r2SCAN+rVV10 gives orthorhombic BaCaHgBi₂ (#36) an average partial charge on barium by Bader partitioning of 1.29 e, an average partial charge on calcium by Bader partitioning of 1.39 e, an average partial charge on mercury by Bader partitioning of -0.46 e and an average partial charge on bismuth by Bader partitioning of -1.11 e.

r2SCAN gives YCoZn (Amm2) an average partial charge on yttrium by Bader partitioning of 1.53 e, an average partial charge on cobalt by Bader partitioning of -1.03 e and an average partial charge on zinc by Bader partitioning of -0.50 e.

r2SCAN predicts that tetragonal Mg₃Rh₂Pt (#123) has an average partial charge on magnesium by Bader partitioning of 1.60 e, an average partial charge on rhodium by Bader partitioning of -1.58 e and an average partial charge on platinum by Bader partitioning of -1.63 e.

r2SCAN predicts that tetragonal Sc₂Ni₆C (#123) has an average partial charge on scandium by Bader partitioning of 1.55 e, an average partial charge on nickel by Bader partitioning of -0.33 e and an average partial charge on carbon by Bader partitioning of -1.10 e.